First-principles data

PtCoSr2N [P4/mmm], neutral Sr(Pt), supercell of 30 atoms / r2SCAN / density of states within about 0.4 eV of the Fermi level 0.403 states/eV per atom
Zr5Pb3 [P63/mcm], Ti substituting for Zr (8-fold site), 1 in 20 / r2SCAN / density of states within about 0.4 eV of the Fermi level 0.657 states/eV per atom
CuAu4Pd3 [C2/m] / HISS (remark: doubtful: the average over energy may be far from the value at the Fermi level itself, and can even change the other way) / density of states within about 0.4 eV of the Fermi level 0.221 states/eV per atom
VZn2O4 [Imma], In(Zn) (6-fold site), substitution level 1/8 / PBEsol / density of states within about 0.4 eV of the Fermi level 0.377 states/eV per atom / spin polarisation near the Fermi level 84.86 % / net spin moment of the cell 4.982 μB / largest spin moment on one atom 1.002 μB
B2 CoAl [Pm-3m], Mo substituting for Co, 1 in 16 / r2SCAN+rVV10 / density of states within about 0.4 eV of the Fermi level 0.442 states/eV per atom
CuNi2Ti [P4/mmm] / rev-vdW-DF2 / density of states within about 0.4 eV of the Fermi level 0.519 states/eV per atom
SnPd4 [Fdd2] / r2SCAN / density of states within about 0.4 eV of the Fermi level 0.543 states/eV per atom
Cu3Pt2Mo3 [P-4m2], neutral Vac(Cu) (next to 4 Cu, 4 Mo and 4 Pt), supercell of 32 atoms / BLYP / density of states within about 0.4 eV of the Fermi level 0.699 states/eV per atom